Simulation summary

| compound | space group | system | method | valence band maximum below the vacuum level [eV] |
|---|---|---|---|---|
| ordered W₀.₅Mo₀.₅O₃ | Pmn2₁ | 2D sheet, layer count 2 | DFT-r2SCAN | 9.13 |
| ordered PbS₀.₅Se₀.₅ | P4/mmm | (110) slab, d_slab = 6.0 Å | DFT-PBEsol | 4.38 |
| ordered GaP₀.₂As₀.₈ | R3m | (11-20) slab, d_slab = 6.0 Å | HSE06+D3(BJ) | 5.48 |
| InGaNSb | R3m | (11-20) surface, 7.7 Å film | DFT-PBE | 4.43 |